DFT results

LAK ΔSCF on r2SCAN geometries gives the O atom (of those within 4 Å) whose 1s level changes most at an O vacancy (charge 0) in non-crystalline In-Ga oxide of metal composition In:Ga = 2:1 (remark: not checked against measurements; a learned potential made the glass; some sites may ionize in a larger cell; some sites aren't minima in HSE06; some sites include a lasting rearrangement of the glass) a mean O 1s core-level binding-energy shift over 29 sites (relative to the O mean in the defect-free film) of 0.02 eV, a minimum ΔEB(O 1s) over 29 sites, referenced to the mean for O in the defect-free film of -0.66 eV, an O 1s core-level shift (CLS) from the mean O 1s BE of the defect-free film, maximum across 29 sites of 0.87 eV, a site-to-site variation (1σ) in the O 1s core-level shift across 29 sites of 0.42 eV, an O 1s core-level binding energy shift relative to the O average in the defect-free film, averaged over the 4 sites bonded to 2 In and 1 Ga of -0.41 eV and an O 1s core-level binding energy shift relative to the O average in the defect-free film, averaged over the 6 sites bonded to 2 In and 2 Ga of 0.13 eV. r²SCAN predicts that a struck Si lattice atom in silicon carbide (No. 186) (polytype 4H, site: one of the inequivalent positions, coordination: 4 C, cell: 192 atoms at 0 K, recoil direction: [1 -0.61 -0.39 0.7], angle to bonded-neighbor direction: 33°, impact parameter: 0.7 Å to Si lying 3.0 Å ahead, recoil energy: 81 eV, one run) (remark: not checked against measurements) has a stored energy of the relaxed damage of 6.46 eV. r²SCAN predicts that migration of the Mn interstitial in Nb4N3 (No. 139) has a QTAIM (Bader) net atomic charge of Mn at the saddle point of -0.09 e, a local magnetic moment on Mn in the transition state of 0 μB, a relaxation volume at the saddle point of 19.3 Å³, a minimum Mn-N distance at the transition state of 1.86 angstrom and a minimum Mn-Nb distance at the transition state of 2.07 angstrom. B3LYP-D4/C-PCM gives the third intermediate in the aqueous cleavage of the Si-N bond of Si(NH2)(OH)2-N(SiH3)2 (a cluster model of silicon nitride) by HF2⁻ with NH4⁺ (3 further explicit waters, etchant at 1 mol/L, its parts already together, associative path; at this point: adduct) a Si(central)–N(leaving) bond length of 1.999 angstrom.